First-principles data

compound & space group & case & functional & remark & result \\
\hline
ordered Sc$_{0.125}$Al$_{0.875}$N & Cm, no. 8 & Re$_{Sc}$ center, atomically ordered alloy & G0W0@r2SCAN + r2SCAN relaxation energies & spin-orbit coupling matters here, and is left out; less sure for a partly filled d or f shell; the host's gap may be too narrow; not converged with the cell's size; not checked against measurements & transition level above valence band (+1/0) 3.76 eV \\
H/Si(110) & - & neutral Pb atom on Si's site, 1.25 nm² surface cell & r2SCAN+rVV10 & - & mean length of the Pb atom's bonds to the host (in the top atomic layer) 2.61 Å; mean length of the Pb atom's bonds to the host (in the second atomic layer) 2.60 Å; mean length of the Pb atom's bonds to the host (in the third atomic layer) 2.58 Å; mean length of the Pb atom's bonds to the host (in the fourth atomic layer) 2.58 Å; mean length of the Pb atom's bonds to the host (in the sixth atomic layer) 2.57 Å \\